DFT results

## baddeleyite-type HfO2, Br_O, O sublattice position coordinated by 3 Hf atoms, mean separation 2.08 Å, total spin magnetization 1 μB (charge state +2), 0 μB (charge state +1)
r2SCAN results
remark: it has rearranged away from the named sites; one charge is never the lowest (negative U); the host also self-traps holes; such energies were too low in their lab check
vertical photoionization energy (hole release from charge +2): 1.20 eV